First-principles data

compound & space group & system & functional & remark & top zone-centre optical mode [cm-1] \\
\hline
SrN₂ & I4/mmm & - & PET-OMAD-S (machine-learned potential) & without LO-TO splitting & 1554 \\
InGa5NSb5 & Pmm2 & - & PET-OMat-S (machine-learned potential) & without LO-TO splitting & 311 \\
TiMoN₂ & P-6m2 & under an applied pressure of 3 GPa & DFT (PBEsol) & without LO-TO splitting & 621 \\
CdZnAl4O8 & F-43m & - & MACE-MPA-0+D3(BJ) (machine-learned potential) & without LO-TO splitting & 809 \\
rhombohedral AgBiSe₂ & - & +3.6% uniaxial strain parallel to [11-20] & DFT-LDA & without LO-TO splitting & 159 \\
OsRuAs₄ & P2/m & +1.5% uniaxial deformation along [001], cell otherwise fixed & DFT (PBE) & without LO-TO splitting & 294 \\
W₇Re & C2/m & - & GFN1-xTB (tight binding) & without LO-TO splitting & 228 \\
Al₄P₃As & Cm & - & r²SCAN+D3(BJ) & without LO-TO splitting & 442 \\